First-principles data

DFT (r2SCAN) gives LiSnBr3 (P21/m, monoclinic) (strained +2.25% in shear between [100] and [010]) an energy relative to the unstrained cell of 0.042 meV/atom and a shear stress of 0.024 GPa.

DFT (PBEsol) gives BaSiN2 (I-42d, tetragonal) ((110) in-plane biaxial strain of +2.4%, no out-of-plane cell relaxation) an energy relative to the unstrained cell of 14.19 meV/atom and a mean in-plane stress, positive in tension of 6.331 GPa.

DFT (r2SCAN) predicts that Rb2TeO3 (P321, trigonal) (-1.5% equibiaxial strain in (0001)) has an energy relative to the unstrained cell of 1.933 meV/atom and a mean in-plane stress, positive in tension of -0.907 GPa.

mBEEF gives rhombohedral KNbO3 (R3m, rhombohedral) (strained +4.5% in shear between [11-20] and [1-100]) an energy relative to the unstrained cell of 5.360 meV/atom and a shear stress of 2.875 GPa.

DFT (r2SCAN) predicts that MgCu2In2S5 (Cm) (+3% biaxial strain in the (010) plane) has an energy relative to the unstrained cell of 14.25 meV/atom and a mean in-plane stress, positive in tension of 3.469 GPa.

r2SCAN+rVV10 gives ScInS2 (P63/mmc) (-1.5% biaxial strain in the (0001) plane) an energy relative to the unstrained cell of 3.890 meV/atom and a mean in-plane stress, positive in tension of -1.782 GPa.

PET-OMat-S (machine-learned potential) predicts that wurtzite MgTe (P63mc) (+4.5% shear strain between [11-20] and [0001]) has an energy relative to the unstrained cell of 2.318 meV/atom and a shear stress of 0.482 GPa.

DFT (r2SCAN) gives CsNaSeF6 (P312, trigonal) (+1% equibiaxial strain in (0001)) an energy relative to the unstrained cell of 0.475 meV/atom and a mean in-plane stress, positive in tension of 0.373 GPa.

DFT (PBEsol) gives NiSi2P3 (Imm2, orthorhombic) (+3% strain along the [100] axis, no transverse cell relaxation) (remark: doubtful) an energy relative to the unstrained cell of 8.223 meV/atom.

DFT (PBEsol) gives ordered Sn0.5Si0.5O2 (Cmmm, orthorhombic) (strained +1.5% in shear between [001] and [010]) an energy relative to the unstrained cell of 0.567 meV/atom and a shear stress of 1.207 GPa.

DFT (PBEsol) predicts that PNO (Cc, monoclinic) (+1.5% equibiaxial strain in (001)) has an energy relative to the unstrained cell of 0.942 meV/atom and a mean in-plane stress, positive in tension of 1.085 GPa.

PET-OMat-S (machine-learned potential) predicts that ordered Zn0.5Cd0.5P2 (Pc, monoclinic) (strained +3% in shear between [010] and [001]) has an energy relative to the unstrained cell of 2.134 meV/atom and a shear stress of 1.016 GPa.

MACE-MPA-0 (machine-learned potential) predicts that ZnIn2SnO6 (R3) (+2.4% uniaxial strain along [0001], other dimensions held) has an energy relative to the unstrained cell of 4.059 meV/atom and a uniaxial stress, positive in tension of 4.214 GPa.

DFT (r2SCAN) gives ordered Si0.5Ge0.5 (Fmmm, orthorhombic) (-0.5% equibiaxial strain in (001)) an energy relative to the unstrained cell of 0.613 meV/atom and a mean in-plane stress, positive in tension of -0.791 GPa.

MACE-MPA-0 (machine-learned potential) gives Y2ZnIn (P4/mmm, tetragonal) (-2.4% strain applied along the [001] axis) an energy relative to the unstrained cell of 1.882 meV/atom and a uniaxial stress, positive in tension of -1.032 GPa.

DFT (PBEsol) predicts that w-AlN (-1.2% equibiaxial strain in (10-10)) has an energy relative to the unstrained cell of 3.860 meV/atom and a mean in-plane stress, positive in tension of -4.848 GPa.

LAK predicts that BaTeSe2 (P4mm, tetragonal) (+2% equibiaxial strain in (001)) has an energy relative to the unstrained cell of 10.23 meV/atom and a mean in-plane stress, positive in tension of 2.416 GPa.

SevenNet-0 (machine-learned potential) gives InGa5P5Sb (P3m1, trigonal) (-1.2% equibiaxial strain in (0001)) an energy relative to the unstrained cell of 2.296 meV/atom and a mean in-plane stress, positive in tension of -1.345 GPa.

GFN1-xTB (tight binding) gives ordered Ga0.5Al0.5P (P-4m2, tetragonal) (+0.5% equibiaxial strain in (001)) an energy relative to the unstrained cell of 0.361 meV/atom and a mean in-plane stress, positive in tension of 0.521 GPa.

PET-OMat-S (machine-learned potential) predicts that wurtzite CdSe (P63mc) (+1% biaxial strain in the (10-10) plane) has an energy relative to the unstrained cell of 1.256 meV/atom and a mean in-plane stress, positive in tension of 0.664 GPa.

PET-MAD-S 1.6 (machine-learned potential) gives Ga2Te3 (I41md, tetragonal) (+0.75% equibiaxial strain in (001)) an energy relative to the unstrained cell of 0.727 meV/atom and a mean in-plane stress, positive in tension of 0.433 GPa.

PET-MAD-S 1.6 (machine-learned potential) predicts that Na2LiAg3C6 (R32, rhombohedral) (+2.25% strain along the [11-20] axis, no transverse cell relaxation) has an energy relative to the unstrained cell of 0.707 meV/atom and a uniaxial stress, positive in tension of 0.549 GPa.

DFT (r2SCAN) predicts that spinel ZnGa2O4 (-1% strain applied along the [111] axis) has an energy relative to the unstrained cell of 0.958 meV/atom and a uniaxial stress, positive in tension of -2.963 GPa.

AM05 predicts that MgO (P3m1) (+1.2% shear strain between [1-100] and [11-20]) has an energy relative to the unstrained cell of 0.236 meV/atom and a shear stress of 0.506 GPa.